polar orthorhombic Pca2₁ HfO₂ with a proton bound to O at the 180° domain wall on (010), defect of charge +1 at the 3-coordinated O site (0.25, 0.75, 0.25) in paraelectric parent coordinates, one per 53 Å² of wall, tetragonal pattern unreversed, polar layers unshifted / HSE06 on r²SCAN+rVV10 geometries (remark: not checked against measurements; the proton changes its anion as the wall passes; uncorrected for its images' field, which can attract the wall) / size of its energy difference between the two domains 0.008 eV
Y substituting for Hf paired with an O vacancy at the 180° domain wall on (100) in polar orthorhombic (Pca2₁) HfO₂, with the tetragonal pattern reversed and the polar layers in register, charge +1, defect at (0, 0, 0) and (0.25, -0.25, -0.25) of the non-polar parent's cell, 3-fold O site, one defect per 51 Å² of wall / PBEsol on r²SCAN+rVV10 geometries (remark: not checked against measurements; the defect changes its form as the wall passes; uncorrected for its images' field, which can attract the wall) / size of its energy difference between the two domains 0.136 eV
La substituting for Zr paired with an O vacancy at the 180° domain wall on (010) in polar orthorhombic (Pca2₁) ZrO₂, Pbca-type DW (tetragonal-mode reversal, no polar-layer shift), charge state +1, complex at (0, 0, 0) and (-0.25, -0.25, 0.25) of the nonpolar parent, 3-coordinate O site, 54 Å² of DW per complex / r²SCAN+rVV10 (remark: not checked against measurements; uncorrected for its images' field, which can attract the wall; the defect changes its form as the wall passes) / size of its energy difference between the two domains 0.001 eV
Al in place of Hf paired with a vacancy of O at the 180° domain wall on (100) in polar orthorhombic (Pca21) HfO2, with the tetragonal pattern kept and the polar layers in register, charge +1, defect at (0, 0, 0) and (0.25, -0.25, -0.25) of the non-polar parent's cell, 3-fold O site, one defect per 51 Å² of wall / LDA on r²SCAN+rVV10 geometries (remark: not checked against measurements; uncorrected for its images' field, which can attract the wall) / size of its energy difference between the two domains 0.298 eV
a vacancy of O at the 180° domain wall on (100) in polar orthorhombic (Pca21) HfO2, with the tetragonal pattern reversed and the polar layers in register, charge +1, defect at (0.25, 0.75, 0.25) of the non-polar parent's cell, 3-fold O site, one defect per 51 Å² of wall / PBEsol on r²SCAN+rVV10 geometries (remark: not checked against measurements; uncorrected for its images' field, which can attract the wall) / size of its energy difference between the two domains 0.001 eV
Ta in place of Hf paired with N in place of O at the 180° domain wall on (010) in polar orthorhombic (Pca21) Hf0.5Zr0.5O2, tetragonal distortion pattern retained, polar layers in registry, alternating cation planes along [001], q = 0, defect pair at fractional coordinates (0, 0, 0) and (0.25, -0.25, 0.25) of the nonpolar parent, 3-coordinate O site, 53 Å² of wall per pair / PBEsol on r²SCAN+rVV10 geometries (remark: not checked against measurements) / size of its energy difference between the two domains 0.391 eV
proton bound to O at the 180° domain wall on (11-20) in R3c LiTaO3, Y wall, defect charge +1, fractional position (0.25, 0.625, 0.875) in the non-polar parent's rhombohedral cell, areal density one defect per 81 Å² / r²SCAN+rVV10 (remark: not checked against measurements; uncorrected for its images' field, which can attract the wall) / size of its energy difference between the two domains 0.007 eV
Al substituting for Zr paired with an O vacancy at the 180° domain wall on (010) in polar orthorhombic (Pca2₁) ZrO₂, tetragonal distortion in phase across the boundary, polar layers not offset, net charge +1, pair at nonpolar parent coordinates (0, 0, 0) and (-0.25, -0.25, 0.25), O site of coordination number 3, 54 Å² of boundary per pair / r²SCAN on r²SCAN+rVV10 geometries (remark: not checked against measurements; uncorrected for its images' field, which can attract the wall) / size of its energy difference between the two domains 0.150 eV